DFT results

Formula, Space group, System, Functional, Remark, Result, expt.
InN₄Sc₃, Cmmm, "Sn atom occupying an In lattice site, 1 in every 4 substituted", DFT-LDA, -, cell length a 6.283 Å; lattice constant b 8.971 Å; cell length c 3.166 Å; average distance from the impurity site to the 6 nearest atoms 2.219 Å; volumetric strain based on volume per atom -0.402 %, -
(11-20) NiPd surface, P-6m2, 4.1 Å slab, MEAM (force field), -, surface energy γ 1.56 J m-2, -
Nb₂PdS₆, C2/m, -, PET-MAD-S 1.6 (machine-learned potential), doubtful: it includes the strain energy of another functional's geometry, formation energy from the elements -0.98 eV per atom, -
Cl₆GeMn, R3, "freestanding sheet, 2L", DFT-LDA, -, net spin moment 0.62 μB per atom, -
alpha-quartz O₂Si, P3₂21, -, r²SCAN, -, computed energy gap 6.46 eV, "band gap 9.0 eV (quartz, approximate)"
Hf₂NbO₈Ti, Pmmm, "neutral Ti-on-Hf antisite (site 1 of 2), 36-atom supercell, referenced to the pure elements", SevenNet-0 (machine-learned potential), -, formation energy 1.19 eV, -
Ba₂O₆TiZr, Fm-3m, "neutral Zr vacancy, supercell of 40 atoms", DFT-LDA, -, mean outward relaxation of the nearest neighbours around the defect 0.102 Å; greatest distance moved by any host atom 0.137 Å, -
SrCu2Sb2, P4/nmm, "neutral Cu vacancy (5-fold site), 30-atom cell", r²SCAN, -, mean outward relaxation of the nearest neighbours around the defect -0.041 Å; greatest distance moved by any host atom 0.082 Å, -